First-principles data

We ran ωB97M-V//r2SCAN+rVV10 on the reaction Al(hfac)3* → Al vacancy + Al(hfac)3(g) at a top Al atom (originally bonded to 6 F) on α-AlF3(01-12) at its sixfold site (1.92 nm² cell) (remark: not checked against measurements; a state may be metastable) and found that its desorption energy of the volatile etch product is 3.62 eV. When the reaction Zr(SCH3)* + 3 F* → Zr vacancy + ZrF3(SCH3)(g) at a top Zr atom (originally bonded to 6 F; already out on the surface, 6.4 Å from its lattice site) on fluorinated monoclinic ZrO2(-111), with 18.0 F per nm² (in a rebuilt form of the surface, 1.33 nm² cell) is calculated with ωB97M-V//r2SCAN+rVV10 (remark: not checked against measurements; the surface has many rebuilt forms, and lower ones may exist; the surface is metastable, as it has a lower form), the desorption energy of the volatile etch product is 2.73 eV.